Calculated properties

With r²SCAN+rVV10, we obtain for a free-standing (011) film of 8 cation layers cut from antipolar orthorhombic (Pbca) HfO2 (indexed on a 10.0 × 5.2 × 5.0 Å cell, with 3 H2O taken up on each face per 72 Å² cell) (remark: not checked against measurements) an effective co-ordination number of cation layer 1, counting inwards from each face and averaging the two of 5.8, an effective co-ordination number of cation layer 2, counting inwards from each face and averaging the two of 6.9, an effective co-ordination number of cation layer 3, counting inwards from each face and averaging the two of 6.9 and an effective co-ordination number of cation layer 4, counting inwards from each face and averaging the two of 6.9.